Computed values

tetragonal Ba₂MnO₄ in I4/mmm, tetragonal | r2SCAN+U | formation energy: -2.62 eV/atom